Simulation summary

formula, space group, case, theory, remark, result
wurtzite ZnO, -, "nickel–vacancy pair moving on the zinc sublattice, -2 charge state, unpaired electrons: 2", DFT-HSE06, -, E_m in the (0 0 1) plane 1.05 eV; maximum saddle-point energy of jumps in which the solute moves 0.83 eV
α-quartz SiO2, -, "phosphorus diffusing interstitially, -1 charge state", DFT-HSE06, -, energy barrier for migration along [0 0 1] 1.34 eV
hexagonal BN, -, "zinc diffusing interstitially, neutral", CCSD(T) embedded in RPA+, this method missed its lab check, E_m in the (0 0 1) plane 0.11 eV
3C-SiC, -, "boron–vacancy pair moving on the silicon sublattice, neutral, unpaired electrons: 1", DFT-HSE06, this method missed its lab check, migration energy barrier for 3D percolation 7.65 eV
BaAgScTe2Se, Cmcm, "silver diffusing interstitially, ion charge: 1, path: the easiest", HSE06 on a learned potential's paths, -, barrier height for migration 0.59 eV
Ba2Bi3, Immm, "vacancy-mediated bismuth self-diffusion, path: the easiest", r2SCAN+rVV10 on a learned potential's paths, -, barrier height for migration 0.37 eV
rutile SnO2, -, "copper diffusing interstitially, +1 charge state", RPA+ on r2SCAN's orbitals, this method missed its lab check, migration energy barrier in the [0 0 1] direction 0.03 eV
AlWO4, C2/m, "vacancy-mediated oxygen self-diffusion, ion charge: -2, path: the easiest", HSE06 on a learned potential's paths, -, barrier height for migration 1.26 eV
Sr2Zr7O16, R-3, "vacancy-mediated oxygen self-diffusion, ion charge: -2, path: the easiest", HSE06 on a learned potential's paths, -, barrier height for migration 1.34 eV
zircon-type BiVO4, -, "oxygen diffusing interstitially, path: the easiest", r2SCAN on a learned potential's paths, -, barrier height for migration 1.17 eV
cuprite Cu2O, -, "phosphorus diffusing interstitially, -1 charge state", DFT-r2SCAN, "1 of the search's elastic bands or relaxations gave no result, which could hide a lower path; In r2SCAN the search met a form with two or more host atoms on other elements' sites, 1.6 eV under the path's top; The lowest form's or the saddle's largest moves, in the smaller cell and then in HSE06, add up to over 0.8 Å, so HSE06's value is less sure", migration energy (E_m) for three-dimensional transport 1.70 eV
antiperovskite Ca3BiN, -, "vacancy-mediated calcium self-diffusion, ion charge: 2, path: the easiest", HSE06 on a learned potential's paths, -, barrier height for migration 0.90 eV
wurtzite BeO, -, "chlorine–vacancy pair moving on the oxygen sublattice, +3 charge state", DFT-r2SCAN, "The guest and the vacancy have formal charges of one sign, so they may repel, and be kept together only by the definition", E_m in the (0 0 1) plane 2.44 eV; maximum saddle-point energy of jumps in which the solute moves 1.29 eV; activation barrier for 3D migration (upper bound) 2.69 eV
WO3, P21/c, "vacancy-mediated oxygen self-diffusion, ion charge: -2, path: the easiest", r2SCAN on a learned potential's paths, -, barrier height for migration 0.61 eV
monoclinic ZrO2, -, "hafnium–vacancy pair moving on the zirconium sublattice, -4 charge state", RPA+ on r2SCAN's orbitals, this method missed its lab check, migration energy barrier in the [0 0 1] direction 2.89 eV
tetragonal SrTiO3, -, "manganese diffusing interstitially, +3 charge state, unpaired electrons: 4", DFT-r2SCAN, -, migration energy (E_m) for three-dimensional transport 1.47 eV
cubic La2O3, -, "lanthanum diffusing interstitially, ion charge: 3, path: the easiest", r2SCAN on a learned potential's paths, -, barrier height for migration 1.11 eV
rhombohedral YOF, -, "nickel diffusing interstitially, +2 charge state, unpaired electrons: 2", DFT-r2SCAN, "In r2SCAN the search met a form with two or more host atoms on other elements' sites, 2.5 eV under the path's top", E_m in the (0 0 1) plane 2.97 eV; activation barrier for 3D migration (upper bound) 3.31 eV
α-quartz GeO2, -, "aluminum diffusing interstitially, +1 charge state", DFT-r2SCAN, this method missed its lab check, migration energy barrier for 3D percolation 2.60 eV
HfO2, P21/c, "Ru migration by the interstitial mechanism, monoclinic, charge +1, unpaired electrons: 1", DFT-HSE06, -, E_m in the (1 0 0) plane 3.26 eV
MgO, -, "As migration by the interstitial mechanism, rock-salt, charge +3", RPA+ on r2SCAN's orbitals, this method missed its lab check, migration energy barrier for 3D percolation 2.01 eV
diamond-cubic Si, -, "aluminum diffusing interstitially, +1 charge state", CCSD(T) embedded in RPA+, The program warned of gap_may_close; The program warned of embedding_orbital_count_uncertain and gap_may_close, migration barrier at least along [1 0 -1] 1.23 eV
zinc-blende CdTe, -, "zirconium diffusing interstitially, +4 charge state", DFT-HSE06, -, migration energy (E_m) for three-dimensional transport 1.66 eV
SiGe, -, "H migration by the interstitial mechanism, ordered zinc-blende, charge -1", DFT-r2SCAN, -, migration energy barrier for 3D percolation 0.88 eV